DFT results

r²SCAN predicts that Sn$_{4}$In$_{2}$Sr$_{3}$ [C2/m, no. 12] has an electrons per atom (filled shells, Sn 5p) of 3.2 and a band centre from the Fermi level (filled shells, Sn 5p) of -1.67 eV.